Calculated properties

Compound  Space group  System  Method  Surface energy γ [J m⁻²]
TiCr3Cu2S8  R-3m  (02-21)-oriented surface  r2SCAN  0.83
C2Te2F6  P21/c  (010)-oriented surface  r²SCAN+D4  0.09